First-principles data

rutile TiO2 (P42/mnm), vanadium (V, which isn't a vacancy) on Ti's site, charge 0, spin 1/2, about C2v symmetry, nucleus: Ti with 6 O at 1.90 to 2.01 Å, 2.92 Å from the atom with the most spin, mean of 2 alike | DD-PBE0 on HSE06 geometries (remark: hardly checked against measurements for such a metal; its structure isn't quite that of the measured centre) | isotropic HFCC of titanium-47 -5.60 MHz | ⁴⁷Ti anisotropic hyperfine coupling b (A∥ = a + 2b) 0.14 MHz
wurtzite AlN (P6₃mc), aluminum-site titanium adjacent to aluminum-site germanium (Ti_Al–Ge_Al), charge +1, spin 1/2, about Cs symmetry, nucleus: Ti with 4 N at 1.95 to 2.11 Å, part of the defect and with the most spin | r2SCAN on HSE06 geometries (remark: transition-metal guests' couplings missed their lab check; much of the isotropic part may be the PAW potential's error; the orbital term is left out, and may be large; in a test radical the isotropic part was over 25% off the all-electron value) | isotropic HFCC of titanium-47 23.3 MHz
tetragonal O₃SrTi (I4/mcm), oxygen-site fluorine adjacent to titanium-site aluminum (F_O–Al_Ti), charge +1, spin 1/2, on the O site with 4 Sr and 2 Ti at a mean 2.49 Å, about C1 symmetry, nucleus: Ti with 6 O at 1.85 to 2.18 Å, 2.18 Å from the atom with the most spin | PBEsol on HSE06 geometries (remark: some of the distortion may be the host's own) | isotropic HFCC of titanium-47 0.88 MHz | ⁴⁷Ti anisotropic hyperfine coupling b (A∥ = a + 2b) -0.18 MHz | ⁴⁷Ti QCC 17.4 MHz | net unpaired spin inside the atomic Voronoi polyhedron -0.008 electrons
4H-CSi (P6₃mc), silicon-site titanium adjacent to carbon-site chlorine (Ti_Si–Cl_C), 4H polytype, charge -1, spin 1, on the quasi-cubic site of C and the quasi-cubic site of Si, about Cs symmetry, nucleus: Ti with 4 C at 2.05 to 2.47 Å and 1 Cl at 2.37 Å, part of the defect and with the most spin | r2SCAN on HSE06 geometries (remark: transition-metal guests' couplings missed their lab check; much of the isotropic part may be the PAW potential's error; the orbital term is left out, and may be large; in a test radical the isotropic part was over 25% off the all-electron value) | isotropic HFCC of titanium-47 13.7 MHz